DFT results

* amorphous SiO2 of low density, one CO molecule, at one cell's bottleneck, in a ring of 8 Si and 8 O atoms, centred 2.76 Å from the nearest atom of the undisturbed glass, closest contact C to O 2.85 Å, at the transition state: r2SCAN+rVV10 (remark: the glass is a bond-switching model) highest harmonic vibrational wavenumber of the guest in the rigid glass 2190 cm^-1, 2nd highest harmonic normal-mode frequency of the gas species with the glass network fixed 160 cm^-1, 3rd highest guest harmonic frequency in the frozen-host approximation 150 cm^-1, 4th highest harmonic eigenfrequency of the guest with the glass immobilised 100 cm^-1, 5th highest harmonic eigenfrequency of the guest with the glass immobilised 40 cm^-1
* carbon-doped oxide (SiCOH) with two CH3 for every three Si (amorphous Si₂₇C₁₈O₄₅H₅₄ model), one NO molecule, TS geometry at one supercell's bottleneck, centred 1.68 Å from the nearest atom of the empty host, with a closest N–H contact of 2.51 Å: r2SCAN+rVV10 (remark: the glass is a bond-switching model; the search can miss sites where the gas takes an electron or reacts; one of the path's saddles is unconfirmed, so the barrier may be too low; the top is approximate, as no saddle converged) highest harmonic vibrational wavenumber of the guest in the rigid glass 1980 cm^-1, 2nd highest harmonic normal-mode frequency of the gas species with the glass network fixed 120 cm^-1, 3rd highest guest harmonic frequency in the frozen-host approximation 100 cm^-1, 4th highest harmonic eigenfrequency of the guest with the glass immobilised 80 cm^-1, 5th highest harmonic eigenfrequency of the guest with the glass immobilised 80 cm^-1